Computed values

formula	symmetry	functional	result
BCu3Pd3	Fd-3m	DFT-r2SCAN	Pd 4d electron count per atom (filled states) 9.3; occupied Pd 4d band center relative to the Fermi level -3.57 eV; Cu 3d electron count per atom (filled states) 9.8; occupied Cu 3d band center relative to the Fermi level -2.70 eV; B 2p electron count per atom (filled states) 2.3; occupied B 2p band center relative to the Fermi level -4.84 eV
AgB2Ba2O6	C2/m	DFT-r2SCAN	Ag 4d electron count per atom (filled states) 9.5; centroid of the occupied Ag 4d PDOS (E_VBM = 0) -3.66 eV; Ba 5p electron count per atom (filled states) 5.9; centroid of the occupied Ba 5p PDOS (E_VBM = 0) -11.16 eV; B 2p electron count per atom (filled states) 1.1; centroid of the occupied B 2p PDOS (E_VBM = 0) -4.71 eV